formula; space group; system; theory; ΔE_sub [eV]
orthorhombic Ag2ZnI4; Pmn21, #31; substitutional Fe on the Zn site, 1 in 4; PBEsol; 1.70
orthorhombic In2GaAs2Sb; Pmm2, #25; substitutional Al on the Ga site (next to 4 As), 1 in 4; LDA; -0.36
monoclinic MgB7; C2/m, #12; substitutional Te on the Mg site (12-fold site), 1 in 8; PBEsol; 7.64
B20 CoSi; P213, #198; substitutional Ni on the Si site, 1 in 16; r2SCAN+rVV10; 1.59